Crystal; Space group; Method; Calculated E_gap [eV]
ScHfTaO6; P4_2nm; MS0; 3.9